PBE0-D3(BJ) predicts that the gas-phase reaction WF4(OH)2 → WF3(OH)2 + F has an initial-state W-F bond length for the ligand that is lost of 1.865 Å, a Σ(Wiberg-Mayer bond orders) to the leaving ligand of 0.73, a relaxed force constant of the breaking bond of 410 N/m, a total Bader charge of the departing ligand in the reactant complex of -0.64 e and a De to unrelaxed fragments of 549 kJ mol⁻¹.